Task: estimate the PET-MAD-S 1.6 (machine-learned potential) result for Nb2Hf2CN3 in R-3m.
Answer: V/N 11 A^3/atom

Task: estimate the GGA-PBE result for SnGeSi in Cm.
Answer: V/N 26 A^3/atom